Calculated properties

| Compound | Case | Functional | Remark | Result |
|---|---|---|---|---|
| Co at the Σ9 (221)[1-10] symmetric tilt grain boundary in fcc Ir | one solute atom per 0.89 nm² | RPBE | the same calculation in r2SCAN missed its lab check | segregation energy from a substitutional site in bulk Ir (negative if bound) (most stable site) -0.07 eV |
| nickel at the coincidence-lattice interface of iridium (111) with the aluminum-terminated (0001) face of α-phase Al2O3 | solute occupying the most open Ir site, one per 0.77 nm², surface cells matched 3:1, rotated by 30°, Al2O3 strained -1.1% and -1.1% | r2SCAN | not checked against measurements; an idealized interface, with no sites tried inside the Al2O3; the cell's two interfaces act on each other across the thin layer | segregation energy from a substitutional site in bulk Ir (negative if bound) -0.28 eV |
| Mg at the Ir(111)/TaN(0001) coincidence interface with Ta-terminated WC-type TaN | solute at the most compressed of the Ir sites, 1.02 nm² of interface per solute, matching 16:13 surface unit cells, rotated 13.9°, TaN at 2.7% and 2.7% strain | r2SCAN | not checked against measurements; an idealized interface, with no sites tried inside the TaN | segregation energy from a substitutional site in bulk Ir (negative if bound) 0.01 eV |